First-principles data

zincblende AlP in F-43m, No. 216, interstitial Ti atom (Ti_i) by HSE06 hybrid DFT => shortest Ti–P bond length, q = +3 2.38 Å, shortest Ti–Al bond length, q = +2 2.58 Å